When diffusion of Zr within the plane of the Σ3 (111)/[1-10] symmetric tilt GB of FCC Cu is calculated with RPBE (remark: the same calculation in r2SCAN missed its lab check), the migration energy of the Zr–vacancy pair on Cu sites along [1-10] is 0.57 eV and the migration energy of the Zr–vacancy pair on Cu sites along [11-2] is 0.57 eV.